Computed values

Calculations on cobalt hafnium zirconium silicide (Co4HfZrSi4) in Cmmm, No. 65 (-1.5% uniaxial strain along [010]) with r²SCAN yield an average DOS within approximately ±0.2 eV of the Fermi level of 0.493 states/eV per atom. With GGA-PBE, we obtain for Rb2Cs2PCl in R-3m, No. 166 a B0 of 8 GPa.